Task: estimate the r2SCAN+rVV10 result for C<sub>8</sub>H<sub>11</sub>ClCoN<sub>3</sub>O<sub>5</sub>P in #12.
Answer: nearest-neighbour bond length d(O–H) 0.97 angstrom, nearest-neighbour bond length d(C–H) 1.08 angstrom, nearest-neighbour bond length d(C–N) 1.31 angstrom, C–C nearest-neighbor distance 1.39 angstrom, nearest-neighbour bond length d(P–O) 1.52 angstrom and nearest-neighbour bond length d(Co–O) 2.08 angstrom

Task: estimate the r2SCAN result for V6MoRu5 in Cmmm.
Answer: nearest-neighbour bond length d(V–Mo) 2.58 angstrom and nearest-neighbour bond length d(V–Ru) 2.59 angstrom